First-principles data

We ran r2SCAN+rVV10 with HSE06 band edges on P42/mnm MgTa2O6(100) on P42/ncm AuBr(001) and found that its VBO (MgTa2O6 relative to AuBr) is -3.01 eV and its CBO (MgTa2O6 relative to AuBr) is -1.07 eV.
We ran r2SCAN+rVV10 with HSE06 band edges on P-3m1 MgBr2(0001) on P-3m1 Tm2O2S(0001) (remark: 4f levels left out) and found that its VBO (MgBr2 relative to Tm2O2S) is -2.43 eV and its CBO (MgBr2 relative to Tm2O2S) is -1.11 eV.
When cubic CaO(100) deposited on trigonal La2O3(0001) is calculated with r2SCAN+rVV10 with HSE06 band edges, the VBO (CaO relative to La2O3) is 0.586 eV and the CBO (CaO relative to La2O3) is 0.623 eV.
When rock-salt MgO(100) deposited on orthorhombic PtGeSe(010) is calculated with r2SCAN+rVV10 with HSE06 band edges, the VBO (MgO relative to PtGeSe) is -0.772 eV and the CBO (MgO relative to PtGeSe) is 5.02 eV.
When I-42d AgAlTe2(101) on F-43m CdTe(110) is calculated with r2SCAN+rVV10 with HSE06 band edges, the VBO (AgAlTe2 relative to CdTe) is -0.0304 eV and the CBO (AgAlTe2 relative to CdTe) is 0.640 eV.
We ran r2SCAN+rVV10 with HSE06 band edges on trigonal Si3N4(10-10) deposited on orthorhombic CsPbBr3(010) and found that its VBO (Si3N4 relative to CsPbBr3) is -2.21 eV and its CBO (Si3N4 relative to CsPbBr3) is 2.27 eV.
In experiments on C on GaN, the Schottky barrier for holes is 1.68 eV (film, 6.9e+17 carriers per cm³, p-type; CVD monolayer graphene contact annealed at 550 C; thermionic field emission fit, contact resistance vs temperature) and the Schottky barrier for electrons is 0.73 eV (transferred CVD graphene contact, zero bias, thermionic emission J-V-T). We ran r2SCAN+rVV10 with HSE06 band edges on Fd-3m C(110) on F-43m GaN(110) and found that its VBO (C relative to GaN) is 0.681 eV and its CBO (C relative to GaN) is 2.98 eV.
We ran r2SCAN+rVV10 with HSE06 band edges on Fd-3m Y2Ti2O7(110) on F-43m CdS(110) and found that its VBO (Y2Ti2O7 relative to CdS) is -1.15 eV and its CBO (Y2Ti2O7 relative to CdS) is 1.24 eV.
We ran r2SCAN+rVV10 with HSE06 band edges on cubic NaCl(100) deposited on α-B6O(0001) and found that its VBO (NaCl relative to B6O) is -2.21 eV and its CBO (NaCl relative to B6O) is 1.68 eV.
We ran r2SCAN+rVV10 with HSE06 band edges on Fm-3m BaF2(110) on Fm-3m HfO2(110) and found that its VBO (BaF2 relative to HfO2) is -3.84 eV and its CBO (BaF2 relative to HfO2) is -0.434 eV.
When P-3m1 CaI2(0001) on P63/mmc GaSe(0001) is calculated with r2SCAN+rVV10 with HSE06 band edges, the VBO (CaI2 relative to GaSe) is -1.42 eV and the CBO (CaI2 relative to GaSe) is 1.07 eV.
We ran r2SCAN+rVV10 with HSE06 band edges on rhombohedral SrCN2(11-20) deposited on β-SiB3(010) and found that its VBO (SrCN2 relative to SiB3) is -1.01 eV and its CBO (SrCN2 relative to SiB3) is 1.21 eV.
We ran r2SCAN+rVV10 with HSE06 band edges on P-3m1 MgI2(0001) on R-3c AlF3(01-12) and found that its VBO (MgI2 relative to AlF3) is 6.92 eV and its CBO (MgI2 relative to AlF3) is 0.308 eV.
We ran r2SCAN+rVV10 with HSE06 band edges on cubic PbTe(110) deposited on monoclinic As2Te3(001) and found that its VBO (PbTe relative to As2Te3) is 0.129 eV and its CBO (PbTe relative to As2Te3) is -0.151 eV.
We ran r2SCAN+rVV10 with HSE06 band edges on cubic BaSnO3(100) deposited on tetragonal Ba3In2O6(001) and found that its VBO (BaSnO3 relative to Ba3In2O6) is -0.826 eV and its CBO (BaSnO3 relative to Ba3In2O6) is -0.358 eV.
We ran r2SCAN+rVV10 with HSE06 band edges on orthorhombic Ca2Si(001) deposited on orthorhombic Ba2ZnSb2(010) and found that its VBO (Ca2Si relative to Ba2ZnSb2) is 0.334 eV and its CBO (Ca2Si relative to Ba2ZnSb2) is 0.395 eV.